{"compound": "monoclinic C14H8Se2", "space_group": "P21/c, monoclinic", "method": "r²SCAN+D4", "electron effective mass m* [m0]": 2.20}